Calculated properties

When a Zr monovacancy in tetragonal dizirconium silicide (space group No. 140) is calculated with r2SCAN + defect scattering theory (remark: not checked against measurements; it's magnetic in only some functionals), the residual resistivity in the dilute limit (averaged over directions) is 72.3 μΩ cm per at.%, the residual resistivity in the dilute limit (along a) is 94.4 μΩ cm per at.% and the residual resistivity in the dilute limit (along c) is 28.1 μΩ cm per at.%.